Formula & Functional & Remark & Barrier height from the adsorbed reactant to the transition state [eV] \\
\hline
the reaction cyclo[C(CH(CH3)2)CH2CH2CH(CH3)CHCH]* → cyclo[C(CH(CH3)2)CH2CH2C(CH3)CHCH]* + H* on Ru(0001) & optB88-vdW//rev-vdW-DF2 & the same calculation in rev-vdW-DF2 missed its lab check & 0.68 \\